First-principles data

With r2SCAN meta-GGA, we obtain for AlLa7 [P-6m2, hexagonal] an energy of formation of -0.07 eV/atom.